Formula & Symmetry & Case & Method & Remark & Result & experiment \\
\hline
RbLiMg$_{3}$O$_{4}$ & Cm, No. 8 & - & DFT-PBEsol & - & compression modulus 79 GPa & - \\
Nb & Fd$\bar{3}$m, No. 227 & - & DFT-PBEsol & - & transverse acoustic velocity v$_{T}$ in polycrystalline form 2.427 km/s; Debye temperature from elastic wave velocities 309.8 K & Nb (Im-3m): Debye temperature = 277 K (from elastic constants, T to 0 K); Nb (bcc, Im-3m): transverse speed of sound = 2100 m/s, or 2.1 km/s \\
Ta$_{2}$Pd & I4/mcm, No. 140 & - & EAM (force field) & - & Debye temperature from elastic wave velocities 262.1 K & - \\
Ti$_{4}$Ta$_{4}$CrMo & P$\bar{1}$, No. 2 & (001)-plane biaxial strain: -3.6% & optB88-vdW & - & cell volume per atom 16.1 Å^3/atom & - \\
In$_{3}$B$_{2}$AsSb$_{4}$ & R3m, No. 160 & - & PET-MAD-S 1.6 (machine-learned potential) & without LO-TO splitting & maximum zone-center phonon frequency (no LO-TO splitting) 596 1/cm & - \\
SrCoSi$_{6}$ & P4/mmm, No. 123 & - & vdW-DF2 & - & density of electronic states g(E) within roughly 0.2 eV on either side of the Fermi level 0.249 states/eV per atom & - \\
Ru2SiGe3 & P3m1 & - & DFT-HSE06 & doubtful: it includes the strain energy of another functional's geometry & ΔH$_{f}$ 0.10 eV per atom & - \\
HfZr$_{3}$STe$_{7}$ & P3m1, No. 156 & - & DFT (LDA) & - & density of electronic states g(E) within roughly 0.4 eV on either side of the Fermi level 0.359 states/eV per atom & - \\